DFT results

Task: estimate the r²SCAN+rVV10 result for orthorhombic BaErAgSe₃ in Cmcm, #63.
Answer: constant-volume specific heat capacity at 298 K 0.224 J/(g K)

Q: What does r²SCAN give for monoclinic CrVS₃ in P2₁/m, #11?
A: The constant-volume specific heat capacity at 298 K is 0.549 J/(g K).

Q: What does r²SCAN give for TlLu(CO3)2 in C2/c?
A: The constant-volume specific heat capacity at 298 K is 0.327 J/(g K).

Q: What does r²SCAN give for Pb2ZrTiO6 in P4mm?
A: The constant-volume specific heat capacity at 298 K is 0.315 J/(g K).

Task: estimate the r²SCAN result for trigonal SbB₂O₄F in P3₂, #145.
Answer: constant-volume specific heat capacity at 298 K 0.518 J/(g K)

Task: estimate the r²SCAN result for orthorhombic zinc monoantimonide in Pbca, #61.
Answer: constant-volume specific heat capacity at 298 K 0.258 J/(g K)

Q: What does r²SCAN give for tetragonal Ti₂Pd₂GaBi in I4̄2d, #122?
A: The constant-volume specific heat capacity at 298 K is 0.240 J/(g K).

Q: What does r²SCAN+U give for monoclinic Sr₃MgCoO₆ in C2/c, #15?
A: The constant-volume specific heat capacity at 298 K is 0.502 J/(g K).

Task: estimate the r²SCAN+rVV10 result for monoclinic iridium(III) bromide (IrBr₃) in C2/m, #12.
Answer: constant-volume specific heat capacity at 298 K 0.220 J/(g K)

Q: What does r²SCAN give for monoclinic Cu₂HgSiSe₂S₂ in C2, #5?
A: The constant-volume specific heat capacity at 298 K is 0.316 J/(g K).

Q: What does r²SCAN+rVV10 give for ZrTeSe4 in P2/m?
A: The constant-volume specific heat capacity at 298 K is 0.269 J/(g K).

Task: estimate the r²SCAN result for Ba2PN3 in P-1.
Answer: constant-volume specific heat capacity at 298 K 0.322 J/(g K)

Q: What does r²SCAN+rVV10 give for monoclinic SnO₂Se₂Cl₈ in C2/c, #15?
A: The constant-volume specific heat capacity at 298 K is 0.485 J/(g K).

Task: estimate the r²SCAN result for wurtzite beryllium selenide.
Answer: constant-volume specific heat capacity at 298 K 0.449 J/(g K)

Q: What does r²SCAN+rVV10 give for orthorhombic BaAg₂SiSe₄ in I222, #23?
A: The constant-volume specific heat capacity at 298 K is 0.270 J/(g K).

Q: What does r²SCAN+rVV10 give for Ca3PI3 in I4132?
A: The constant-volume specific heat capacity at 298 K is 0.314 J/(g K).